DFT results

## FePdOCl₃ (space group P2₁/m)
r2SCAN+U+rVV10 results
enthalpy of formation: -1.01 eV atom⁻¹

## TlAuS₂ (space group C2/c)
r2SCAN meta-GGA results
enthalpy of formation: -0.20 eV atom⁻¹

## Ni₂CoSe₃ (space group P6₃/mcm)
r2SCAN+rVV10 results
elastic shear modulus: 35 GPa
Young's modulus: 94 GPa

## Cs₂CuMnS₄ (space group I4̄)
DFT (PBE) results
enthalpy of formation: -0.75 eV atom⁻¹

## Cs₂VO₃ (space group Cmcm)
r2SCAN+U results
current spin polarization along the optimal direction: 0.0 %
max. AM spin splitting: 0.00 eV
average altermagnetic spin splitting: 0.000 eV

## Ba₃Er₂O₆ (space group Cmce)
r2SCAN meta-GGA results
enthalpy of formation: -3.30 eV atom⁻¹

## LuAgF₄ (space group Pnma)
HSE06 hybrid DFT results
calculated min. direct gap: 4.26 eV
mass per unit volume: 7.66 g/cm3
energy above the convex hull of competing phases: -4 meV/atom

## LaCeTeF₄ (space group P6₃mc)
r2SCAN+U results
remark: the magnetic order is undecided
highest magnetic moment on any atom: 0.95 μ_B
Js: 0.09 T
ferromagnetic stabilization energy relative to the lowest competing magnetic order: 0.0 meV per magnetic atom

## Fe₄Co₃Ga (space group R3̄m)
DFT (PBE) results
enthalpy of formation: -0.10 eV atom⁻¹

## NbFeCo2 (space group Fm-3m)
r2SCAN meta-GGA results
highest magnetic moment on any atom: 3.26 μ_B
Js: 1.44 T
Fermi-level spin polarization magnitude: 11 %
ferromagnetic stabilization energy relative to the lowest competing magnetic order: 84 meV per magnetic atom

## cubic Sr₂CaWO₆
r2SCAN meta-GGA results
magnetization M: 0.00 μ_B/atom

## Cs₄K₃NiO₂(O₂)₃ (space group P1̄)
r2SCAN+U results
enthalpy of formation: -1.17 eV atom⁻¹